Compound, Space group, Case, Method, Result
lithium bismuthate, No. 167, -2% isotropic strain within the (0001) plane, PBE, lattice constant a 5.343 Å; lattice constant c 14.72 Å; density 7.226 g/cm³; mean distance to the nearest neighbour 1.926 Å; shortest distance from Bi to its first shell of neighbours 2.125 Å; longest distance from Bi to its first shell of neighbours 2.125 Å
Pt2MnGa, Fm-3m, on the lattice of Co2MnGa, PBEsol, net magnetic moment 0.9 μB per atom
ordered Ge0.25Si0.75O2, No. 44, -, HSE06@PBE, calculated band gap 5.6 eV
GaAl2As3, No. 156, -, GW (G₀W₀@PBE), calculated band gap 1.8 eV